DFT results

perovskite SrTiO3 with 1 substitutional Sc_Ti and 1 interstitial H in 4 formula units, stress-free P1 cell, most stable ordering found, pseudocubic frame with a ≤ b ≤ c; PBEsol on r²SCAN+rVV10 geometries (remark: not checked against measurements); mean Born effective charge Z*_aa of H 1.27 e; mean Born effective charge Z*_bb of H 0.29 e; mean Born effective charge Z*_cc of H 0.31 e